Calculated properties

Q: What does r²SCAN+U+rVV10 give for CsVI3 (space group P6_3/mmc)?
A: The bulk modulus is 16 GPa.